{"formula": "AgLiTe", "sg": "Pnma", "xc": "PET-OMat-S (machine-learned potential)", "remark": "without LO-TO splitting", "highest zone-center phonon [cm⁻¹]": 311}
{"formula": "LuO3Y", "sg": "R32, rhombohedral", "xc": "PET-OMat-S (machine-learned potential)", "remark": "without LO-TO splitting", "highest zone-center phonon [cm⁻¹]": 580}